Crystal & Symmetry & System & Theory & Remark & Result \\
\hline
adsorbed CH3N(CH2)CH3 → adsorbed CH3N(CH)CH3 + adsorbed H on θ-CuAl2(101) with Al/Cu termination & - & - & RPBE//rev-vdW-DF2 & not checked against measurements & ΔE of reaction with adsorbates at infinite separation 0.63 eV \\
the gas-phase dissociative ionization e⁻ + CrO2(OH)(OtBu) → CrO(OH)(OtBu) + O⁺ + 2 e⁻ & - & - & ωB97M-V//ωB97X-D3(BJ) & not checked against measurements; the double hybrid and the other functionals disagree & 0 K thermochemical threshold energy 17.71 eV \\
antipolar orthorhombic (Pbca) HfO2 doped with 6.25 cat.% Ba, charge-compensated by oxygen vacancies on 3.12% of the O sites & - & clamped to the polar phase's (001) plane at -2% biaxial strain, in its own lowest orientation, one quasi-random Hf30Ba2O62 cell & r2SCAN+rVV10 & - & ECN(Ba) 7.0; average bond length of Ba 2.630 Å; ECN(Hf) 6.5; average bond length of Hf 2.126 Å; ECN(O) 3.2; average bond length of O 2.126 Å \\
B segregant at the Σ11 (113)[1-10] STGB in fcc Ag & - & one solute atom per 0.70 nm² & DFT (PBEsol) & only its sign in r2SCAN was checked against measurements & Rice-Wang ΔW_sep per solute, most favorable free-surface site on either side of the fracture (< 0 embrittling) 0.39 eV \\
ordered Hf0.5Zr0.5O2 & #7 & pair made of an Al substitutional on Zr and H in an interstitial position, polar orthorhombic phase, Hf and Zr in alternate (001) planes, charge +1, spin 1/2, about C1 symmetry & HSE06 hybrid DFT & a lower, rearranged state exists & N↑ − N↓ summed over all Al atoms 0.00 electrons; N↑ − N↓ summed over all H atoms 0.00 electrons; N↑ − N↓ summed over all Hf atoms -0.01 electrons; N↑ − N↓ summed over all O atoms 1.03 electrons; N↑ − N↓ summed over all Zr atoms -0.03 electrons \\
anatase TiO2 (I41/amd) with Ta on 1.56% of the Ti sites (4.6×10²⁰ cm⁻³) & - & periodic array of neutral dopants, at the undoped r2SCAN lattice, no spin-orbit coupling & LAK on r2SCAN geometries & the same calculation in HSE06 missed its lab check & optical effective mass along the c axis (undoped host, rigid bands, same electron concentration) 5.13 m0; optical effective mass normal to c of the undoped host at the same electron density in the rigid-band approximation 0.563 m0 \\
amorphous gallium zinc oxide (Ga:Zn = 1:5 in atomic ratio) with interstitial oxygen & - & mean over sites & HSE06 hybrid DFT & a learned potential made the glass; not checked against measurements; it may sooner change its charge at some sites; a lower hop is often missed & lowest single-hop barrier (charge -2, the spare oxide ion moves on) 0.78 eV \\
AlH2Cp(ads) → AlH2(ads) + C5H5(ads) on Al/Ru-terminated RuAl (110) & - & - & harmonic transition-state theory on optB88-vdW//rev-vdW-DF2 & the same calculation in rev-vdW-DF2 missed its lab check on barriers; an adsorbate's ring lies on the surface, and has nearly left its metal; only an estimate, as no saddle converged; further bonds break past the saddle & base-10 logarithm of the forward reaction rate constant in s⁻¹ at 200 °C 6.2; base-10 logarithm of the forward reaction rate constant in s⁻¹ at 300 °C 7.6; base-10 logarithm of the forward reaction rate constant in s⁻¹ at 400 °C 8.6 \\
amorphous In-Ga-Zn oxide (In:Ga:Zn = 10:1:1) & - & In atom (bonded to 5 O; to 6 O without the defect; 2.23 Å from the defect) at an O vacancy (charge +2; the missing O was bonded to 3 In and 1 Zn; nearest metals In at 2.0 Å, Zn at 2.2 Å, In at 2.2 Å, In at 2.9 Å and Zn at 3.1 Å) & r2SCAN meta-GGA & such values missed their lab check, which had only other elements; a learned potential made the glass; includes a lasting rearrangement of the glass & ¹¹⁵In nuclear quadrupole coupling constant (C_Q) 120 MHz; asymmetry parameter of the nuclear quadrupole interaction 0.21 \\
trivalent Si center back-bonded to two Si atoms and one O atom near the Si(001)/HfO2 interface & - & 0.4 Å into the Si from interface 1, the upper (001) face of Si against HfO2, total charge 0, reaction: Si• + HCl → Si-Cl + H & r2SCAN meta-GGA & one path at one site in one model; the released atom ends up bonded, not free; the start was held apart, and is no minimum; a doubtful saddle; no saddle lies above both ends; more than one step, with one saddle converged; the path dips below its end; the products have a lower arrangement; r2SCAN's zero-point terms may not suit the hybrids; only H's modes are counted; not checked against measurements & ΔZPE of the forward barrier for H 0.000 eV; ΔZPE of the forward barrier for D 0.000 eV; ΔE_ZPE,rev (H) 0.055 eV; zero-point contribution to the barrier of the back reaction with deuterium 0.039 eV; reaction ZPE change, products minus reactants, with ¹H -0.055 eV; zero-point vibrational energy (ZPVE) correction to the energy of reaction, deuterium case -0.039 eV \\
amorphous Ga-Zn oxide (Ga:Zn = 1:1) & - & O atom (bonded to 2 Ga and 1 Zn at 1.81 to 2.00 Å), defect-free, quenched sample 4 & LAK on r2SCAN geometries & such values missed their lab check; a learned potential made the glass & ¹⁷O C_Q 4.84 MHz \\
the reaction HCOOH* → HCO* + OH* on Ru(0001) precovered with 1.3 dmpd per nm² & - & 1.59 nm² cell, dmpd: 2,4-dimethylpentadienyl & harmonic transition-state theory on optB88-vdW//rev-vdW-DF2 & the same calculation in rev-vdW-DF2 missed its lab check on clean surfaces' barriers & base-10 logarithm of the forward reaction rate constant in s⁻¹ at 200 °C 9.6; base-10 logarithm of the forward reaction rate constant in s⁻¹ at 300 °C 10.1; base-10 logarithm of the forward reaction rate constant in s⁻¹ at 400 °C 10.4 \\
TS1 (AlCl2(H2O)-PH2 + H3PO4, Al–P cleavage, AlP cluster model, aq.) & - & 3 further explicit waters, etchant at 1 mol/L, a path on which the metal first binds the new group; at this point: H transfer & B3LYP-D4/C-PCM & - & d(Al–P) for the bond to the leaving group 2.442 Å; imag. freq. (abs. value) 953 cm⁻¹ \\
Langmuir–Hinshelwood step Al(N(CH3)2)* + H* -> Al* + HN(CH3)2* over Al-terminated Ni2Al3(10-11) & - & - & harmonic transition-state theory on r2SCAN+rVV10//rev-vdW-DF2 & the same calculation in rev-vdW-DF2 missed its lab check on barriers; the saddle is only one stage's, and another may be higher; DFT didn't follow the whole path & log10(k_f/s⁻¹) at 200 °C, per site at unit coverages -3.8; log10(k_f/s⁻¹) at 300 °C, per site at unit coverages -0.7; log10(k_f/s⁻¹) at 400 °C, per site at unit coverages 1.5; log₁₀(k_−1/s⁻¹), reverse step, per site with θ = 1 for each reacting adsorbate, T = 300 °C 2.0 \\
germanium & - & pair made of a substitutional Ga impurity and a substitutional P impurity, at the measured lattice, charge 0 & r2SCAN meta-GGA & - & mean Bader charge per atom for 3 Ge atoms lying 3.0 Å from the defect center 0.16 e; mean Bader charge per atom for 3 Ge atoms lying 3.1 Å from the defect center -0.09 e; mean Bader charge per atom for 5 Ge atoms lying 4.1 Å from the defect center 0.00 e; mean Bader charge per atom for 2 Ge atoms lying 4.2 Å from the defect center 0.00 e; mean Bader charge per atom for 3 Ge atoms lying 5.0 Å from the defect center 0.00 e \\
reconstructed amorphous SiO2 with OH, plus 2.8 HCl per nm² & - & recoil ejection of Cl from the surface, kick along the outward normal to the Cl atom, which has no covalent bonds to the surface and lies 0.25 Å below the highest atom, 1.45 nm² cell at 0 K & r2SCAN molecular dynamics & not checked against measurements; it's an ion on the surface but leaves neutral, so this includes moving an electron; may be off, as the trajectory didn't conserve energy well; a learned potential made the glass; from the kinematics of one elastic head-on hit from behind, so not a sputtering threshold & minimum incident He ion energy to reach the recoil threshold 5.15 eV; minimum incident Ne ion energy to reach the recoil threshold 2.03 eV; minimum incident Ar ion energy to reach the recoil threshold 1.88 eV; minimum incident Kr ion energy to reach the recoil threshold 2.25 eV; minimum incident Xe ion energy to reach the recoil threshold 2.80 eV; electron beam energy at the knock-on threshold 29.5 keV \\
NO on the Hf/N-terminated (100) surface of HfN & - & - & detailed balance with unit sticking on optB88-vdW//rev-vdW-DF2 & the same calculation in rev-vdW-DF2 missed its lab check on binding energies & log10 of the rate constant for desorption in s⁻¹ at 200 °C -15.9; log10 of the rate constant for desorption in s⁻¹ at 300 °C -10.2; log10 of the rate constant for desorption in s⁻¹ at 400 °C -6.2 \\
H interstitial near the SiO2/Si(001) interface (model 2) & - & 1.3 Å into the Si from interface 1, bonded to 2 Si at charge +1, bonded to 1 Si at charge -1 & HISS & one site in one model; shallow levels aren't counted & charge state of lowest formation energy with E_F at the silicon valence band edge 1 e; stable charge state at the Si CBM -1 e \\
wurtzite Zn0.67Mg0.33O with 4.17% Be on the cation sublattice & - & stress-free, one quasi-random Zn30Mg16Be2O48 cell & r2SCAN+rVV10 & - & ECN(Zn) 4.0; average bond length of Zn 1.969 Å; ECN(Mg) 4.0; average bond length of Mg 1.959 Å; ECN(Be) 4.0; average bond length of Be 1.705 Å \\
rhombohedral perovskite lanthanum aluminate & - & Ru substitutional on La & DD-RSH-CAM & - & d_min(Ru–O), q = +3 1.77 Å; Ru displacement from the ideal lattice site, charge state +3 0.88 Å; d_min(Ru–O), q = +1 1.92 Å; Ru displacement from the ideal lattice site, charge state +1 0.97 Å; d_min(Ru–O), q = 0 1.93 Å; Ru displacement from the ideal lattice site, charge state 0 0.96 Å \\
SiHCl3 on Si-terminated tetragonal WSi2(112) with 14.5 preadsorbed F atoms per nm² & - & 1.24 nm² cell & rev-vdW-DF2 & the surface itself rearranges; the layer rearranges into a lower form than its reference; the layer has a lower arrangement that the search missed; may include a further rebuilding of the surface & Bader net charge Q_ads 0.04 e; adsorption-induced work function change 0.02 eV; top harmonic vibrational frequency of the adsorbed species 2148 cm⁻¹ \\
amorphous In-Ga oxide (In:Ga = 2:1) & - & O atom (neighbours In at 2.03 Å (which has 6 O), In at 2.07 Å (5 O), In at 2.15 Å (6 O); 2.72 Å from the defect) at an O vacancy holding one H (charge +1; as H on metal; the missing O was bonded to 2 In and 2 Ga; nearest metals Ga at 1.8 Å, Ga at 2.6 Å, In at 2.7 Å, Ga at 3.5 Å and Ga at 3.5 Å) & r2SCAN meta-GGA & not checked against measurements; a learned potential made the glass; includes a lasting rearrangement of the glass; without the cell's charged background, about 0.2 eV higher per unit of positive charge; with the core hole its sign may differ & initial-state O 1s core-level binding energy shift relative to the O average in the defect-free film -0.38 eV; ΔE_B(O 1s, initial state) with respect to the same site in the defect-free cell -0.72 eV \\
zinc oxide & - & pair made of an Ag substitutional on Zn and an Al substitutional on Zn, charge 0, atom: Al with 4 O at 1.74 to 1.80 Å, part of the defect & PBEsol ΔSCF on r2SCAN geometries & such values missed their lab check, which had only other elements & Al 2p XPS chemical shift vs. Al on the Zn site (q = +1) -0.55 eV \\
titanium silicon carbide & #194 & vacancy-mediated Pd diffusion, on Si's site, paired with a vacancy of Si & optB86b-vdW on r2SCAN geometries & not checked against measurements; activation energies built on it missed their lab check & migration energy in the (001) plane 0.71 eV; energy of the highest solute–vacancy exchange transition state above the lowest-energy solute–vacancy pair 0.19 eV \\
a-InGaZnO (In:Ga:Zn = 3:1:2) & - & In atom (with a share of the trapped electrons; neighbours O at 2.13, 2.17, 2.23 and 2.39 Å; nearest metal Zn at 3.05 Å; 1.87 Å from the defect) at an O vacancy (charge 0; the missing O was bonded to 3 In; nearest metals In at 1.9 Å, In at 1.9 Å, In at 2.3 Å, Zn at 3.5 Å and Zn at 3.5 Å) & r2SCAN ΔSCF & not checked against measurements; a learned potential made the glass & indium 3d core-level binding energy minus its mean value in the film without defects -0.20 eV \\
aluminum nitride & - & pair made of a Sc substitutional on Al and a vacant Al site, charge 0, spin 3/2, about Cs symmetry, nucleus: Al with 4 N at 1.87 to 1.89 Å, 1.87 Å from the atom with the most spin, mean of 2 alike, the lower in isotropic coupling's size of 2 such & PBEsol on HSE06 geometries & the isotropic part lacks core polarization & a_iso(²⁷Al) -7.39 MHz; ²⁷Al dipolar hyperfine coupling b (A_∥ = a_iso + 2b) 0.35 MHz \\
Janus WSSe homobilayer with atomic sequence S-W-Se-Se-W-S and stacking sequence AbA BcB from bottom to top & - & at -4% biaxial strain, sites lettered from the bottom, anions in capitals & DFT-LDA & not checked against measurements & energy of the valence band top measured from the vacuum level above -5.924 eV; CBM energy referenced to the top-surface vacuum level -4.610 eV \\
bixbyite indium oxide & #206 & indium–oxygen divacancy, on the In site with 6 O neighbours at a mean 2.19 Å, net spin 2 μB at charge +3 and 1 μB at charge +2 & r2SCAN meta-GGA & the same atoms are lower as another defect; one charge would lose its carrier to a band; from an extrapolated curve; such barriers missed their lab check, and real ones can be far lower & classical barrier to electron trapping by the defect in charge state +3, from configuration-coordinate curves 0.45 eV; Marcus electron-capture barrier, q = +3 0.73 eV \\
m-hafnium oxide & - & pair made of a C substitutional on O and a Zr substitutional on Hf, charge -1, spin 1/2, on the O site with 4 Hf at a mean 2.20 Å, about C1 symmetry, nucleus: O with 4 Hf at 2.13 to 2.28 Å, 2.66 Å from the atom with the most spin & HSE06 hybrid DFT & this charge is never the stable one & atomic p spin population ρ_p (PAW sphere) 0.021 electrons \\
reaction Ir(CH2CHCHCH2)(Cp)* → Ir(cyclo[CCHCHCHCH])(CH2CHCHCH2)* + H* on Ir(111) precovered with 7.4 O per nm² & - & 1.61 nm² cell & r2SCAN+rVV10//rev-vdW-DF2 & the same calculation in rev-vdW-DF2 missed its lab check on clean surfaces' barriers; any barrier to entering the layer is left out & transition-state level on the energy profile, with the gas-phase reactant as zero -1.00 eV \\
short-circuited Mo(110)/ZrO2(001)/Mo(110) capacitor with a polar Pca2_1 film & - & 8 cation planes thick, bcc Mo strained to fit the film, abrupt single-domain model, polarization counted from cubic fluorite, with 1/2 H added for each outermost cation at its top interface, polarized away from the top interface & PBEsol on r2SCAN+rVV10 geometries & not checked against measurements; includes any change in the interface's reconstruction & change in total energy upon H addition to the stoichiometric interface, vs. H2 at 0 K, uncorrected -0.48 eV per H added \\
amorphous In-Ga oxide (In:Ga = 3:1) & - & O atom (neighbours In at 2.09 Å (which has 5 O), In at 2.16 Å (6 O), In at 2.21 Å (5 O); 2.58 Å from the defect) at interstitial H (charge -1; as H on metal; nearest metals In at 1.7 Å, In at 2.0 Å, In at 3.0 Å, In at 3.3 Å and In at 3.4 Å) & LAK ΔSCF on r2SCAN geometries & not checked against measurements; a learned potential made the glass; usually not the lowest form at this charge; without the cell's charged background, about 0.2 eV higher per unit of positive charge & oxygen 1s core-level binding energy minus its mean value in the film without defects -0.21 eV \\